Simulation summary

r²SCAN+D3(BJ) predicts that C8H10N2O6 (P1) (uniaxially strained by +2.4% along [100]) has a first-shell H bond distance (max.) of 1.096 angstrom and an average lateral strain of -0.771 %. r²SCAN+D3(BJ) predicts that C14H12O8S4 (P-1) (uniaxially strained by +1.2% along [100]) has a first-shell H bond distance (max.) of 1.090 angstrom and an average lateral strain of -0.593 %. r²SCAN+D3(BJ) predicts that C4H5BrN2O (P-1) (at 1 GPa) has a first-shell H bond distance (max.) of 1.092 angstrom and a (V − V0)/V0 of -6.864 %. r²SCAN+D3(BJ) predicts that naphthalene (C10H8) (at 1.5 GPa) has a first-shell H bond distance (max.) of 1.084 angstrom and a (V − V0)/V0 of -9.042 %. r²SCAN+D3(BJ) predicts that C6H9N5Pd (P-1) has a first-shell H bond distance (max.) of 1.092 angstrom. r²SCAN+D3(BJ) predicts that C9H7As3 (P-1) (at 4 GPa) has a first-shell H bond distance (max.) of 1.088 angstrom and a (V − V0)/V0 of -22.25 %. HSE06+D3 gives C6H11AuCl2S3 (P212121) (-1% uniaxial strain along [001]) a first-shell H bond distance (max.) of 1.096 angstrom. r²SCAN+D3(BJ) predicts that C7H5IO2 (P21) (at 1.5 GPa) has a first-shell H bond distance (max.) of 1.085 angstrom and a (V − V0)/V0 of -8.667 %.